{"formula": "NaNO", "sg": "P-1", "xc": "r2SCANh", "net spin moment [Bohr magnetons per atom]": 0.0}
{"formula": "CuGaO2", "sg": "Pna21", "xc": "r2SCANh", "net spin moment [Bohr magnetons per atom]": 0.0}
{"formula": "K7As3", "sg": "R3m", "xc": "hybrid DFT (HSE06)", "net spin moment [Bohr magnetons per atom]": 0.0}
{"formula": "LaMnAsSe", "sg": "P4/nmm", "xc": "DFT (r2SCAN)", "net spin moment [Bohr magnetons per atom]": 0.0}
{"formula": "Fe2PtGa", "sg": "P4/mmm", "xc": "DFT (r2SCAN)", "net spin moment [Bohr magnetons per atom]": 1.4}
{"formula": "LiCu3O4", "sg": "Pm-3n", "xc": "DFT (r2SCAN)", "remark": "the magnetic order is undecided", "net spin moment [Bohr magnetons per atom]": 0.0}
{"formula": "BGGSe (BaGa2GeSe6)", "sg": "P1", "xc": "HSEsol", "net spin moment [Bohr magnetons per atom]": 0.0}
{"formula": "ilmenite-type magnesium metastannate", "xc": "DFT (r2SCAN)", "net spin moment [Bohr magnetons per atom]": 0.0}
{"formula": "Mn4FeGeSb2", "sg": "C222_1", "xc": "DFT (r2SCAN)", "net spin moment [Bohr magnetons per atom]": 2.2}
{"formula": "LuPt2In", "sg": "Imm2", "xc": "DFT (r2SCAN)", "net spin moment [Bohr magnetons per atom]": 0.0}
{"formula": "RbTl4Br5", "sg": "C2/m", "xc": "DFT (r2SCAN)", "net spin moment [Bohr magnetons per atom]": 0.0}
{"formula": "CdSbS2Br", "sg": "C2/m", "xc": "DFT (PBE)", "net spin moment [Bohr magnetons per atom]": 0.0}